Simulation summary

According to r2SCAN meta-GGA, PtAlTeO6 (#102) has an average volume per atom of 10.9 Å3/atom.
According to r2SCAN+U, Ca2FeO4 (#55) has a net magnetization of 0.57 μB/atom.
According to r2SCAN + spin-orbit coupling, La2Ti3O9 (#4) has a SOC-induced valence-band spin splitting of 3 meV and a conduction-band spin splitting Δc of 0.00 meV.
According to r2SCAN+U, K2TlNp2O7 (#2) has an average volume per atom of 17.0 Å3/atom.
According to r2SCAN meta-GGA, Sr2CuAu (#11) has an average atomic basin volume of strontium from Bader analysis of 22.5 Å^3, an average atomic basin volume of copper from Bader analysis of 31.1 Å^3 and an average atomic basin volume of gold from Bader analysis of 39.3 Å^3.
According to r2SCAN meta-GGA, GdHO (F-43m) has a Pugh's ratio B/G of 1.72, a longitudinal wave velocity of 5.50 km s⁻¹, a transverse acoustic velocity of 3.15 km s⁻¹, a mean sound speed of 3.50 km s⁻¹, a Debye temperature TD of 444 K and a κph,min of 1.2 W m-1 K-1.
According to r2SCAN meta-GGA, ScAgZn4 (#191) has an average Bader charge of Sc of 1.51 e, an average Bader charge of Ag of -0.47 e and an average Bader charge of Zn of -0.26 e.
At the r2SCAN meta-GGA level, Ni5Rh2Zn (#69) shows an Im ε_inter at ħω = 3 eV of 13 and an Im ε_inter at ħω = 5 eV of 5.2.